DFT results

Formula & Symmetry & Theory & Result \\
\hline
HfTiCu & P4/mmm, tetragonal & DFT-r2SCAN & N_5d(E$_{F}$) of Hf in states/(eV·Hf atom) 0.33; N_3d(E$_{F}$) of Ti in states/(eV·Ti atom) 0.56; N_3d(E$_{F}$) of Cu in states/(eV·Cu atom) 0.063 \\
RbYbF3 & Pm-3m & DFT-r2SCAN & V/N 18.7 Å³/atom \\
SrLu$_{2}$S$_{4}$ & Pnma, orthorhombic & DFT-r2SCAN & C11 111 GPa; C12 36.1 GPa; C13 42.9 GPa; C22 139 GPa; C23 45.9 GPa; C33 132 GPa \\
Ti$_{2}$CuGe$_{2}$ & C2/m, monoclinic & DFT-r2SCAN & ε$_{2}$^inter(0.5 eV) 43; ε$_{2}$^inter(0.75 eV) 34; ε$_{2}$^inter(1 eV) 36; ε$_{2}$^inter(1.25 eV) 25; ε$_{2}$^inter(1.5 eV) 23; ε$_{2}$^inter(2 eV) 18 \\
SrCoAgP & P4/nmm, tetragonal & DFT-r2SCAN & plasma frequency 3.73 eV; rms Fermi velocity ⟨v_F²⟩^(1/2) 5.06 ×10⁵ m/s; interconnect figure of merit ρλ 20.2 ×10⁻¹⁶ Ω m²; minimum plasma frequency 1.04 eV; highest plasma frequency ω$_{p}$ in any direction 4.51 eV; ρλ product along the best axis 14.1 ×10⁻¹⁶ Ω m² \\
BaLaCu2O5 & P4/mmm & DFT-r2SCAN & plasma frequency 0.58 eV; rms Fermi velocity ⟨v_F²⟩^(1/2) 1.66 ×10⁵ m/s; interconnect figure of merit ρλ 258 ×10⁻¹⁶ Ω m²; minimum plasma frequency 0.19 eV; highest plasma frequency ω$_{p}$ in any direction 0.70 eV; ρλ product along the best axis 181 ×10⁻¹⁶ Ω m² \\
LaY2PdPt2Sn3 & Amm2 & DFT-r2SCAN & L* 75; CIELAB red-green coordinate a* 7; b* value 1; colour coordinate C* (CIELAB) 8 \\
Cs$_{2}$Zn$_{2}$PuTe$_{4}$ & C2/m, monoclinic & r2SCAN+rVV10 & magnetization 0.20 T; electron spin polarisation at ε$_{F}$ 73 % \\